Calculated properties

Compound  Space group  Case  Functional  Result
ZnIn2SnO6  R3  -2.4% uniaxial strain along [0001]  hybrid DFT (HSE06)  calculated smallest direct gap 3.043 eV
monoclinic Hg₂Cu₄SiGeS₈  Pm  uniaxially strained by -1% along [100]  CAM-B3LYP  calculated smallest direct gap 4.288 eV
monoclinic CdAg₂SiSe₃Te  Cm  (100) plane strained biaxially by +1.5%  hybrid DFT (HSE06)  calculated smallest direct gap 1.247 eV; energy relative to the unstrained cell 2.862 meV/atom; mean in-plane stress, positive in tension 1.118 GPa
tetragonal Al₂GaInN₄  P4̄2m  (110) plane strained biaxially by +2.4%  WC  calculated smallest direct gap 1.480 eV